Task: estimate the rev-vdW-DF2 result for CN(ads) → C(ads) + N(ads) on Mo(110) covered with 10.7 O atoms nm⁻² (surface cell area 1.12 nm²) (remark: not checked against measurements; the layer rearranges into a higher form than its reference, and a lower one may exist; the layer has a lower arrangement that the search missed).
Answer: reaction energy (each species adsorbed separately) -1.02 eV

Q: What does r²SCAN+rVV10 give for the reaction O-H* + HfCl4 → O-HfCl3* + HCl at a full inhibitor layer of acetylacetone (enol) (bound by Hacac + OH* → C5H7O2* + H2O; 3.3 per nm²) on a-HfO2 with an OH site density of 6.7 sites/nm² (1.19 nm² supercell) (remark: not checked against measurements; one patch of a glass that a learned potential made)?
A: The reaction energy (from the separated reactants to the adsorbed products) is -0.60 eV and the reaction energy (from the separated reactants to the separated products) is -0.09 eV.

Task: estimate the r²SCAN+rVV10 result for the reaction O-H* + Ru(tmm)(CO)3 → O-Ru(CO)3(tmm·H)* (Ru(tmm)(CO)3 = tricarbonyl(trimethylenemethane)ruthenium) at a full inhibitor layer of (dimethylamino)trimethylsilane (bound by SiMe3(NMe2) + H* → SiC3H9* + C2H7N; 2.0 per nm²) on β-Si3N4(0001) slab carrying 6.0 OH and 6.0 NH surface groups per nm² (1.50 nm² supercell) (remark: not checked against measurements; the slab has a lower form).
Answer: reaction energy (from the separated reactants to the adsorbed products) 1.59 eV

Task: estimate the r²SCAN+rVV10 result for the etch step (*Si)Ge(OH)3 → *Si(OH) + Ge(OH)2(g) (Ge(OH)2 leaving) on Si(111) with one H on each top Si atom (1.15 nm² surface cell) (remark: not checked against measurements).
Answer: reaction energy (to the adsorbed products, before desorption) 0.10 eV

Q: What does rev-vdW-DF2 give for Al(C2H5)3* + NiCl2* → Al(C2H5)3Cl* + NiCl* on NiAl(110) (Al/Ni termination) (remark: this method puts whole depositions too far uphill)?
A: The reaction energy (each species adsorbed separately) is 0.31 eV.

Q: What does HSE06-D3(BJ)//r²SCAN+rVV10 give for the ligand transfer F* + Al(CH3)3 → CH3* + AlF(CH3)2, which hands CH3 to a top Ga atom (originally bonded to 5 F) on GaF3(01-12) (5-fold-coordinated site) (2.01 nm² surface cell) (remark: not checked against measurements)?
A: The reaction energy (from the separated reactants to the separated products) is -0.52 eV, the reaction energy (from the separated reactants to the adsorbed products, before desorption) is -2.30 eV and the desorption energy of the gaseous product is 1.78 eV.

Task: estimate the RPBE//r²SCAN+rVV10 result for the reaction Hf(NEtMe)4 → C12H31HfN4* + H* (by C-H scission, on the surface's metal atoms; Hf(NEtMe)4 = tetrakis(ethylmethylamido)hafnium) on clean TiN(100) (1.16 nm² supercell) (remark: not checked against measurements).
Answer: reaction energy (from the separated reactants to the adsorbed products) 2.22 eV

Q: What does optB88-vdW//rev-vdW-DF2 give for CH2CCCHCHC(a) → CHCCCHCHC(a) + H(a) on NiSi(111)-Ni/Si (remark: not checked against measurements)?
A: The reaction energy (each species adsorbed separately) is 0.16 eV.

Q: What does rev-vdW-DF2 on r²SCAN+rVV10 geometries give for the reaction Si-N + H2O → Si-OH + H-N of one molecule with one Si-N bond in vitreous Si2N2O (single reaction site picked for a low TS: breaking bond 1.79 Å, first shell of attacked Si 4 N, first shell of leaving N 3 Si, angles to the bond at leaving atom 93° and 156°) (remark: the same calculation in r2SCAN+rVV10 missed its lab check on reaction energies; a learned potential made the glass)?
A: The reaction energy (from the free gas and the empty glass, negative if favourable) is -0.90 eV.

Q: What does RPBE//r²SCAN+rVV10 give for the ligand transfer F* + SiCl4 → Cl* + SiFCl3, which hands Cl to a top Al atom (originally bonded to 5 F) on α-AlF3(01-12) at its fivefold-coordinated site (1.92 nm² surface cell) (remark: not checked against measurements; the ligand ends on another atom)?
A: The reaction energy (from the separated reactants to the separated products) is -0.05 eV and the desorption energy of the gaseous product is -1.00 eV.

Q: What does r²SCAN+rVV10 give for the reaction [I]* + HfCp(NMe2)3 → NMe2* + [I]Hf(C5H5)(NMe2)2 (HfCp(NMe2)3 = (cyclopentadienyl)tris(dimethylamido)hafnium) at a full inhibitor layer of iodoethane (bound by EtI → C2H5* + I*; 2.7 per nm²) on bare Cu(111) surface (1.48 nm² supercell) (remark: not checked against measurements)?
A: The reaction energy (from the separated reactants to the separated products) is 1.16 eV.

Q: What does optB88-vdW//rev-vdW-DF2 give for the reaction Ru(dmpd)2* + O* → Ru(dmpd)* + CH3C(CH2)CHC(CH3)CH2O* on Ru(0001) (dmpd: 2,4-dimethylpentadienyl) (remark: this method puts whole depositions too far uphill)?
A: The reaction energy (each species adsorbed separately) is -1.98 eV.

Task: estimate the r²SCAN+rVV10//rev-vdW-DF2 result for the reaction SiF2(CH3)2* → SiF(CH3)2* + F* on W(110) (remark: not checked against measurements).
Answer: reaction energy (each species adsorbed separately) -0.65 eV

Q: What does rev-vdW-DF2 give for CH3C(CH2)OH(a) → CH3C(CH)OH(a) + H(a) on CoAl(110)-Al/Co (remark: not checked against measurements)?
A: The reaction energy (each species adsorbed separately) is -0.34 eV.

Q: What does optB88-vdW//rev-vdW-DF2 give for the reaction SiH2Cl2* → SiHCl2* + H* on Si-terminated CoSi2(111) precovered with 16.1 Si per nm² (1.12 nm² cell) (remark: not checked against measurements)?
A: The reaction energy (each species adsorbed separately) is -0.82 eV.

Q: What does optB88-vdW//rev-vdW-DF2 give for the reaction Sc(cyclo[C(CH2)CHCHCHCH])(MeCp)2* → Sc(MeCp)2* + cyclo[C(CH2)CHCHCHCH]* on Al/Sc-terminated Al3Sc(111) (remark: this method puts whole depositions too far uphill; a bond is so stretched that an adsorbate may be little more than its pieces)?
A: The reaction energy (each species adsorbed separately) is -0.30 eV.

Task: estimate the optB88-vdW//rev-vdW-DF2 result for decomposition of adsorbed SiClN(CH3)2 to adsorbed N(CH3)2 and adsorbed SiCl on Co/Si-terminated CoSi(100) (remark: not checked against measurements).
Answer: reaction energy (each species adsorbed separately) 0.14 eV

Q: What does ωB97M-V//r²SCAN+rVV10 give for the reaction O-H* + Hf(MeCp)2Me(OMe) → O-Hf(MeCp)2Me* + MeOH (Hf(MeCp)2Me(OMe) = methoxo(methyl)bis(methylcyclopentadienyl)hafnium) at a full inhibitor layer of (dimethylamino)trimethylsilane (bound by SiMe3(NMe2) + H* → SiC3H9* + C2H7N; 2.8 per nm²) on a-SiO2 with an OH site density of 4.1 sites/nm² (1.45 nm² supercell) (remark: not checked against measurements; a spectator ligand has slipped on or left its metal; one patch of a glass that a learned potential made; the slab has a lower form)?
A: The reaction energy (from the separated reactants to the adsorbed products) is 1.98 eV.

Task: estimate the rev-vdW-DF2 result for SiBrCl2(ads) → SiBrCl(ads) + Cl(ads) on Si-terminated tetragonal MoSi2(112) (remark: not checked against measurements).
Answer: reaction energy (each species adsorbed separately) -0.34 eV

Task: estimate the rev-vdW-DF2//r²SCAN+rVV10 result for the ligand transfer F* + Si(CH3)4 → CH3* + SiF(CH3)3, which hands CH3 to a top Al atom (originally bonded to 2 O and 2 F) on amorphous Al2O3 with 7.2 F per nm² (1.11 nm² cell) (remark: not checked against measurements; one patch of a glass that a learned potential made; the product has a lower form; the surface is metastable, as it has a lower form).
Answer: reaction energy (from the separated reactants to the separated products) 0.47 eV and desorption energy of the gaseous product 0.54 eV

Task: estimate the optB88-vdW//rev-vdW-DF2 result for the reaction N2* → 2 N* on Si-terminated TiSi(210) (axes b < c < a) (remark: not checked against measurements).
Answer: reaction energy (each species adsorbed separately) -1.78 eV

Task: estimate the r²SCAN+rVV10 result for the reaction Al-O + HF → Al-F + H-O of one molecule with one Al-O bond in vitreous Zr2Al2O7 (site-averaged over 3 representative bonds) (remark: this method missed its lab check on reaction energies; a learned potential made the glass; the search is unsure in glasses with a metal; many such bonds gave no path; at some sites the attacked bond doesn't fully break; at some sites it includes a lasting rearrangement of the glass).
Answer: reaction energy (from the free gas and the empty glass, negative if favourable) -0.51 eV

Q: What does r²SCAN+rVV10//rev-vdW-DF2 give for the elementary step Mo(NH)Cl* + H* → Mo(NH)* + HCl* on β-Mo2N(001) with mixed Mo/N termination (remark: this method puts whole depositions too far uphill; the program warned about an electronic state)?
A: The reaction energy (each species adsorbed separately) is 3.05 eV.

Task: estimate the RPBE//rev-vdW-DF2 result for the reaction Cu(cyclo[CH2CH2CHCHCH2CHCHCH])* → Cu* + cyclo[CH2CH2CHCHCH2CHCHCH]* on Al-terminated θ-CuAl2(001) (remark: this method puts whole depositions too far uphill; the surface itself rearranges).
Answer: reaction energy (each species adsorbed separately) 0.18 eV

Q: What does r²SCAN+rVV10//rev-vdW-DF2 give for the reaction Ta(NH2)Br* → Ta(NH2)* + Br* on N-terminated ε-TaN(10-11) (remark: this method puts whole depositions too far uphill)?
A: The reaction energy (each species adsorbed separately) is 0.16 eV.

Q: What does optB88-vdW//rev-vdW-DF2 give for the reaction SiHBr* → SiBr* + H* on Si-terminated C49-TiSi2(021) (axes a < c < b) (remark: not checked against measurements)?
A: The reaction energy (each species adsorbed separately) is -0.37 eV.

Task: estimate the optB88-vdW//rev-vdW-DF2 result for the reaction Ti(N(CH3)2)4* → Ti(CH3NCH2)(N(CH3)2)3* + H* on Al-terminated Al3Ti(110) (remark: this method puts whole depositions too far uphill).
Answer: reaction energy (each species adsorbed separately) 0.14 eV

Task: estimate the r²SCAN+rVV10 result for the etch step Cl2(g) → 2 Cl (each on 3 Pd) (Cl2 breaking its Cl-Cl bond) on bare Pd(111) surface (1.05 nm² surface cell) (remark: not checked against measurements; r2SCAN+rVV10's magnetism here may be an artefact).
Answer: reaction energy (from the separated reactants to the product) -4.08 eV

Q: What does r²SCAN on r²SCAN+rVV10 geometries give for the reaction Ta-O + NH3 → Ta-NH2 + H-O of one molecule with one Ta-O bond in amorphous Ta2O5 (at one 2.07 Å bond picked as typical, with the attacked Ta bonded to 6 O, and the leaving O to 3 Ta at angles of 106° and 106° to the bond) (remark: the same calculation in r2SCAN+rVV10 missed its lab check on reaction energies; a learned potential made the glass; other bonds change too; the search is unsure in glasses with a metal; the attacked bond doesn't fully break)?
A: The reaction energy (from the free gas and the empty glass, negative if favourable) is 1.77 eV.

Task: estimate the optB88-vdW//r²SCAN+rVV10 result for the reaction [C2H5O]* + MoO2Cl2 → Cl* + [C2H5O]MoO2Cl* at a full inhibitor layer of ethanol (bound by EtOH → C2H5O* + ½ H2; 5.4 per nm²), less one molecule per cell, on bare Co(0001) surface (1.47 nm² supercell) (remark: not checked against measurements; the reference layer relaxed to a lower form).
Answer: reaction energy (from the separated reactants to the adsorbed products) -2.54 eV and reaction energy (from the separated reactants to the separated products) -0.55 eV

Q: What does rev-vdW-DF2 give for the reaction CH3CH(CH2)NCHCNC(CH2)CH2* → CH3CH(CH2)NCHCNCCH2* + CH2* on Ni-terminated δ-Ni2Si(100) (axes b < a < c) (remark: not checked against measurements)?
A: The reaction energy (each species adsorbed separately) is 0.95 eV.

Q: What does RPBE//rev-vdW-DF2 give for AlHI2(a) → AlHI(a) + I(a) on IrAl(110)-Al/Ir (remark: this method puts whole depositions too far uphill; a bond is so stretched that an adsorbate may be little more than its pieces)?
A: The reaction energy (each species adsorbed separately) is -0.44 eV.